When Ga2AlN3 [P3m1] (+3% biaxial strain in the (0001) plane) is calculated with PBE, the V/N is 12 Å^3/atom.
When ThCr2Si2-type BaRh2As2 [I4/mmm] (+1% uniaxial strain along [100]) is calculated with PBEsol, the V/N is 21 Å^3/atom.
We ran r2SCAN on Ge3Si [R3m] (+2.4% biaxial strain in the (11-20) plane) and found that its V/N is 23 Å^3/atom.
When ordered Sn0.25Ge0.75 [R3m] (-0.5% biaxial strain parallel to (0001)) is calculated with SevenNet-0 (machine-learned potential), the V/N is 27 Å^3/atom.
We ran revPBE on PtNiSi [F-43m] (at 5 gigapascals) and found that its V/N is 15 Å^3/atom.
When CaGa2P2 [P63/mmc] is calculated with PBE, the V/N is 21 Å^3/atom.
When CuAu-I ordered In0.5Ga0.5As [P-4m2] is calculated with PBE+D3(BJ), the V/N is 26 Å^3/atom.
We ran PBEsol on Ta3Ni2Al4 [C222] and found that its V/N is 15 Å^3/atom.